When SnNa2TeO6 (P-31c) is calculated with r2SCAN, the density ρ is 4.88 g/cm3, the formation energy ΔEcp relative to the most competing phases is 33 meV/atom and the cohesive energy Ec is 4.12 eV atom⁻¹.
When In3NiCa (Pnma) is calculated with r2SCAN, the density ρ is 6.62 g/cm3, the formation energy ΔEcp relative to the most competing phases is 51 meV/atom, the cohesive energy Ec is 3.18 eV atom⁻¹ and the electronic density of states at the Fermi level N(EF) is 0.33 per eV per atom.
We ran r2SCAN on B2C2N (I4_1/amd) and found that its density ρ is 3.24 g/cm3, its formation energy ΔEcp relative to the most competing phases is 197 meV/atom, its cohesive energy Ec is 6.87 eV atom⁻¹ and its electronic density of states at the Fermi level N(EF) is 0.08 per eV per atom.
When Zr3Cu4Ge4 (Immm) is calculated with r2SCAN, the density ρ is 7.86 g/cm3, the formation energy ΔEcp relative to the most competing phases is 16 meV/atom, the cohesive energy Ec is 4.90 eV atom⁻¹ and the electronic density of states at the Fermi level N(EF) is 0.44 per eV per atom.
We ran r2SCAN+rVV10 on ZnMnLi2P2 (P4/nmm) and found that its density ρ is 3.38 g/cm3, its formation energy ΔEcp relative to the most competing phases is 31 meV/atom and its cohesive energy Ec is 3.25 eV atom⁻¹.
When barium hexafluoronickelate(IV) (BaNiF6) (R-3m) is calculated with r2SCAN, the density ρ is 4.78 g/cm3, the formation energy ΔEcp relative to the most competing phases is -142 meV/atom and the cohesive energy Ec is 4.27 eV atom⁻¹.
We ran r2SCAN+U on CoFeO5P (Pnma) and found that its density ρ is 4.27 g/cm3 and its formation energy ΔEcp relative to the most competing phases is -10 meV/atom.
We ran r2SCAN on NiCs2O3 (Cmcm) and found that its density ρ is 4.65 g/cm3 and its cohesive energy Ec is 3.64 eV atom⁻¹.
We ran r2SCAN+D4 on As2O3 (Fdd2) and found that its density ρ is 3.92 g/cm3. When As2O3 (amorphous) is measured, the density is 3.7026 g/cm³.
We ran r2SCAN+U on VK2Br4 (Cmmm) and found that its density ρ is 2.89 g/cm3 and its formation energy ΔEcp relative to the most competing phases is 34 meV/atom.
We ran r2SCAN+U+rVV10 on VNiOF5 (P1) and found that its density ρ is 4.00 g/cm3.
When Ga2Ir3Mg3 (P-4m2) is calculated with r2SCAN, the density ρ is 11.07 g/cm3, the cohesive energy Ec is 4.45 eV atom⁻¹ and the electronic density of states at the Fermi level N(EF) is 0.27 per eV per atom.